First-principles data

Q: What does DFT-r2SCAN give for monoclinic Ni4GeB (space group P21/m)?
A: The density is 8.52 g/cm³, the energy above competing phases is 64 meV/atom, the cohesive energy is 5.00 eV/atom and the states at Fermi level is 0.53 per eV per atom.

Q: What does DFT-r2SCAN give for CdZn4Te4S (space group Imm2)?
A: The electronic permittivity by r2SCAN is 7.39.

Task: estimate the r2SCAN+rVV10 result for Bi3RuO7 (space group C2221).
Answer: magnetic moment 0.0 μB/atom

Task: estimate the DFT-r2SCAN result for interstitial C in ZrNi2Si2 (space group I4/mmm).
Answer: binding energy of one added C atom -2.63 eV, volume that one added C atom takes up 6.8 Å³ and change of the cell's net moment with one C atom added 0.00 μB

Q: What does RPBE give for orthorhombic Mg2Pd5Cu(201) (space group Pbam) (remark: on (201), next to Pd)?
A: The barrier to splitting adsorbed H2 in RPBE is 0.05 eV and the transition-state energy for splitting H2 in RPBE is -0.06 eV.

Q: What does DFT-r2SCAN give for monoclinic LiAu3Ga (space group P21/m) (NM calculation)?
A: The density is 13.10 g/cm³, the cohesive energy is 3.26 eV/atom and the states at Fermi level is 0.278 per eV per atom.

Q: What does the study of doping limits (r2SCAN, against HSE06's band edges) give for γ-Ge3N4 (space group Fd-3m)?
A: The n-type doping limit below the conduction-band bottom is -0.28 eV, the p-type doping limit above the valence-band top is 0.59 eV and the higher doping limit is 0.59 eV.

Task: estimate the DFT-r2SCAN result for C40 CrSi2(11-20) (space group P6222) (NM calculation).
Answer: surface energy 2.3 J/m2

Task: estimate the DFT-r2SCAN result for tetragonal Ho5ZnIn4(110) (space group P4/mmm).
Answer: work function 3.6 eV

Task: estimate the DFT-r2SCAN result for Mg2ZrIn3 (space group P4/mmm).
Answer: magnetic moment 0.0 μB/atom

Task: estimate the RPBE result for tetragonal Ir2ZnSi(102) (space group P4/mmm) (remark: on (102), O next to Si, H to Ir).
Answer: barrier to splitting gaseous H2O in RPBE 0.51 eV, barrier to splitting adsorbed H2O in RPBE 0.61 eV, transition-state energy for splitting H2O in RPBE 0.509 eV and energy of H2O's fragments side by side in RPBE -0.69 eV

Task: estimate the DFT-r2SCAN result for Th2Ru12As7 (space group P-6).
Answer: formation energy -0.5 eV/atom